DFT results

Crystal; System; Functional; Remark; Segregation energy from a substitutional site in bulk Mo (negative if bound) (most stable site) [eV]
In solute at the Σ17 (530)[001] symmetrical tilt GB in bcc Mo; solute coverage of one atom per 0.87 nm²; DFT (PBEsol); the same calculation in r2SCAN missed its lab check; -0.74